diamond cubic Si (Fd-3m), C on Si's site next to interstitial Co, charge 0, spin 1/2, about C2v symmetry, nucleus: Si with 4 Si at 2.36 to 2.44 Å, 4.7 Å from the atom with the most spin, mean of 2 alike by DD-PBE0 on HSE06 geometries (remark: the isotropic part lacks core polarization) -> isotropic ²⁹Si hyperfine coupling a 5.95 MHz, axial ²⁹Si hyperfine coupling b (A∥ = a + 2b) -0.07 MHz